copper indium sulfide (103) on copper gallium sulfide (103) by r2SCAN+rVV10 => separation work 1.81 J/m², minimum distance across the interface 2.28 angstrom, potential step due to the interface dipole 0.18 eV
silicon(100) on Bi4Te3(10-14) by r2SCAN+rVV10 => separation work 1.34 J/m², minimum interfacial distance 2.54 angstrom, interfacial dipole shift 0.29 eV
indium phosphide (110)/AlInAs2(112) [zincblende (110)] interface, fit 2 by r2SCAN+rVV10 with HSE06 band edges (remark: not checked against measurements) => valence band offset ΔEv (positive if lower in AlInAs2) -0.23 eV, conduction band offset ΔEc (positive if lower in AlInAs2) -0.25 eV
Ba3W2O9(01-12)/silica(100) [I-42d] interface by r2SCAN+rVV10 with HSE06 band edges => valence band offset ΔEv (positive if lower in SiO2) 1.43 eV, conduction band offset ΔEc (positive if lower in SiO2) -1.48 eV
manganese selenide (100)/BST50(110) [perovskite (100)] interface by r2SCAN+rVV10 with HSE06 band edges => valence band offset ΔEv (positive if lower in BaSrTi2O6) 3.05 eV, conduction band offset ΔEc (positive if lower in BaSrTi2O6) 1.94 eV
Pt7Cu–germanium(111) interface by r2SCAN with HSE06 band edges (remark: this method failed its lab check) => n-SBH 0.68 eV, p-SBH -0.02 eV
monolayer MoxW1−xS2 (x = 0.75) stacked on monolayer WTeS by r2SCAN+rVV10 with HSE06 band edges (remark: this method failed a lab check: barrier for holes) => valence band offset ΔEv (positive if lower in Mo0.75W0.25S2) 0.140 eV
ruthenium aluminide–β-Ga2O3(010) interface by DFT-r2SCAN => energy per unit interface area 0.82 J/m²
largely disordered Al3Pt on amorphous Al2O3 by DFT-r2SCAN (remark: a learned potential made the glass) => electrode work function (WF) after interface cleavage 4.158 eV, work of separation W_sep without relaxation 2.216 J/m²
amorphous Si0.9Al0.1O0.78N0.78/4H-SiC stack by DFT-r2SCAN (remark: a learned potential made the glass) => insulator density 2.574 g cm⁻³, high-frequency dielectric constant of the insulator 2.956
hafnium dihydride (112) on RbHgF3(100) by r2SCAN+rVV10 (remark: this method failed a lab check: work of separation) => separation work 3.85 J/m²
LaGa2–gallium nitride (000-1) interface by DFT-r2SCAN => energy per unit interface area 0.74 J/m²
cadmium(0001)/cubic zirconia(111) Schottky contact by r2SCAN+rVV10 with HSE06 band edges (remark: this method failed a lab check: a barrier's change between two metals on one substrate) => n-SBH 0.77 eV, p-SBH 4.23 eV
calcium fluoride (111)/scandium nitride (100) interface by r2SCAN+rVV10 with HSE06 band edges => valence band offset ΔEv (positive if lower in ScN) -6.04 eV, conduction band offset ΔEc (positive if lower in ScN) 2.53 eV
tetragonal barium titanate (110) (distorted by relaxation) on single-layer molybdenum disulfide by r2SCAN+rVV10 (remark: this method missed its lab check) => bulk high-frequency dielectric constant of the film material along the film normal 5.81
lanthanum chromite (110)/tantalum pentoxide (100) interface by r2SCAN+rVV10 with HSE06 band edges => valence band offset ΔEv (positive if lower in Ta2O5) 0.79 eV, conduction band offset ΔEc (positive if lower in Ta2O5) 0.51 eV